formula; case; functional; remark; result
gaseous Co(CO)2(NO)(OH2); name: aquadicarbonyl(nitrosyl)cobalt; B2GP-PLYP-D3(BJ)//ωB97X-D3(BJ); "not checked against measurements; not a one-electron transition, so may not be a spectrum's first strong band"; vertical electron affinity 0.27 eV
hydroxylated monoclinic ZrO2(-111) facet bearing 4.5 bridging OH groups per square nanometer; "reaction Ru(tmm)(CO)3 → Ru(tmm)(CO)2* + CO (Ru(tmm)(CO)3 = tricarbonyl(trimethylenemethane)ruthenium) at a full inhibitor layer of acetic acid (bound by AcOH + OH* → C2H3O2* + H2O; 4.5 per nm²), 1.33 nm² periodic slab, gas held at 10 Pa"; transition-state theory on HSE06-D3(BJ)//r2SCAN+rVV10; "not checked against measurements; from a constrained structure, not a true saddle; with estimated vibrations"; log10 of the rate constant of the reaction from the adsorbed state in s⁻¹ (250 °C) -22.4